{"formula": "vacuum-separated HfO2 (100) slab containing 6 cation planes and constructed from the non-centrosymmetric orthorhombic structure (space group Pca2_1)", "case": "polarization along c, 1×2 supercell of 51 Å², unpassivated, 1 Nb on Hf sites and 1 N on O sites, dopants at the surface cation layer", "xc": "r2SCAN+rVV10", "remark": "this method missed its lab check; the doped film is only metastable; the doped film is only metastable with the dopants in the middle", "segregation energy from the film center, negative if favorable [eV per Nb]": -0.888}